First-principles data

rhombohedral Pt3NiTe4 (R3m), -3.6% strain applied along the [11-20] axis / rev-vdW-DF2 / lattice parameter a: 3.965 Å / cell length c: 40.23 Å / volumetric mass density: 10.81 g/cm3 / mean distance to the closest neighbouring atom: 2.583 Å / d_min(Ni–first shell): 2.497 Å / maximum first-shell Ni–neighbour separation r_max: 2.601 Å